Simulation summary

TiZrC in #160 | PET-MAD-S 1.6 (machine-learned potential) | formation energy: -0.70 eV per atom
YPt5 in P6/mmm | PET-OMAD-S (machine-learned potential) | formation energy: -0.66 eV per atom
rhombohedral Al4C3 in #166 | GGA-PBEsol | formation energy: -0.11 eV per atom [observed: formation enthalpy -51.6 kcal/mol, or -0.32 eV/atom (298 K)]
3R-CaSi2 | PET-OMAD-S (machine-learned potential) | formation energy: -0.43 eV per atom [observed: CaSi2 (C12, R-3m): formation enthalpy -151 kJ/mol, or -0.522 eV/atom (298 K)]